{"compound": "gaseous RhBr(CO)⁻", "system": "doublet, anion of: bromo(carbonyl)rhodium", "method": "ωB97X-D3(BJ)", "ZPE correction [eV]": 0.234, "lowest harmonic wavenumber ν̃_min [cm^-1]": 62, "highest harmonic frequency [cm^-1]": 2014}
{"compound": "gaseous WOCl4(PMe3)⁻", "system": "doublet, anion of: tetrachlorooxo(trimethylphosphine)tungsten", "method": "ωB97X-D3(BJ)", "ZPE correction [eV]": 3.376}
{"compound": "gaseous Hf(CH2SiMe3)Cl3⁻", "system": "doublet, anion of: trichloro(trimethylsilylmethyl)hafnium", "method": "ωB97X-D3(BJ)", "ZPE correction [eV]": 3.803}
{"compound": "gaseous AsCl2(NEtMe)⁻", "system": "doublet, anion of: dichloro(ethylmethylamino)arsine", "method": "ωB97X-D3(BJ)", "ZPE correction [eV]": 3.065}
{"compound": "gaseous B2(OH)4", "system": "name: tetrahydroxydiboron", "method": "ωB97X-D3(BJ)", "ZPE correction [eV]": 1.891}
{"compound": "gaseous TeO2Cl", "system": "name: chlorodioxotellurium", "method": "ωB97X-D3(BJ)", "ZPE correction [eV]": 0.148}
{"compound": "gaseous YH(vinyl)2⁻", "system": "doublet, anion of: hydridodivinylyttrium", "method": "ωB97X-D3(BJ)", "ZPE correction [eV]": 2.310}
{"compound": "gaseous LaCl2Br", "system": "name: bromodichlorolanthanum", "method": "ωB97X-D3(BJ)", "ZPE correction [eV]": 0.066}
{"compound": "gaseous IrF2(NH2)⁺", "system": "doublet, cation of: amidodifluoroiridium", "method": "ωB97X-D3(BJ)", "ZPE correction [eV]": 0.865, "lowest harmonic wavenumber ν̃_min [cm^-1]": 192, "highest harmonic frequency [cm^-1]": 3562}
{"compound": "gaseous HfO2⁺", "system": "doublet, cation of: hafnium dioxide", "method": "ωB97X-D3(BJ)", "ZPE correction [eV]": 0.112}
{"compound": "gaseous FeI2(CO)", "system": "name: carbonyldiiodoiron", "method": "ωB97X-D3(BJ)", "ZPE correction [eV]": 0.230, "lowest harmonic wavenumber ν̃_min [cm^-1]": 34, "highest harmonic frequency [cm^-1]": 2280}
{"compound": "gaseous TaCl2(OMe)", "system": "name: dichloro(methoxo)tantalum", "method": "ωB97X-D3(BJ)", "ZPE correction [eV]": 1.202, "lowest harmonic wavenumber ν̃_min [cm^-1]": 44, "highest harmonic frequency [cm^-1]": 3158}
{"compound": "gaseous TaBr5⁻", "system": "doublet, anion of: tantalum pentabromide", "method": "ωB97X-D3(BJ)", "ZPE correction [eV]": 0.103, "lowest harmonic wavenumber ν̃_min [cm^-1]": 14, "highest harmonic frequency [cm^-1]": 269}
{"compound": "gaseous MoOCl(NEt2)⁻", "system": "doublet, anion of: chloro(diethylamido)oxomolybdenum", "method": "ωB97X-D3(BJ)", "ZPE correction [eV]": 3.868}
{"compound": "gaseous SO2", "system": "name: sulfur dioxide", "method": "ωB97X-D3(BJ)", "ZPE correction [eV]": 0.200}
{"compound": "gaseous Ti(NMe2)4", "system": "name: tetrakis(dimethylamido)titanium (TDMAT)", "method": "ωB97X-D3(BJ)", "ZPE correction [eV]": 8.939}